Computed values

Formula; Symmetry; Case; Method; Remark; ²⁷Al isotropic hyperfine coupling constant [MHz]; ²⁷Al anisotropic hyperfine constant b (A∥ = a + 2b) [MHz]
wurtzite AlN; P63mc; Be on Al's site next to Hf on Al's site, charge -1, spin 1/2, about C1 symmetry, nucleus: Al with 4 N at 1.88 to 1.92 Å, 3.0 Å from the atom with the most spin; DD-PBE0 on HSE06 geometries; the isotropic part lacks core polarization; 3.28; 6.33
alpha-Al₂O₃; R3̄c, #167; Ca-on-Al substitution, charge 0, spin 1/2, about C1 symmetry, nucleus: Al with 6 O at 1.85 to 1.97 Å, 2.85 Å from the atom with the most spin; DD-PBE0 on HSE06 geometries; the isotropic part lacks core polarization; -11.2; 0.73